Computed values

We ran DFT (r2SCAN) on the Pd interstitial in bixbyite La<sub>2</sub>O<sub>3</sub> and found that its Q<sub>Bader</sub>(Pd), q = +4 is 1.26 e, its Q<sub>Bader</sub>(Pd), q = +3 is 0.96 e, its Q<sub>Bader</sub>(Pd), q = +2 is 0.70 e, its Q<sub>Bader</sub>(Pd), q = 0 is -0.08 e and its Q<sub>Bader</sub>(Pd), q = -3 is -1.00 e.